With r2SCAN+D3(BJ), we obtain for a sheet of Mo₃S₄SeTe (Cm, #8) (layer number N = 1) an energy of cleavage of 0.44 J/m2. Calculations on a sheet of Bi₂SSeTe (R3m, #160) (layer number N = 1) with PBE+D3(BJ) yield an energy of cleavage of 0.43 J/m2.